Simulation summary

Mg3Ag3Au2 [Pmmm, orthorhombic] by DFT-r2SCAN → volume 17.6 A^3/atom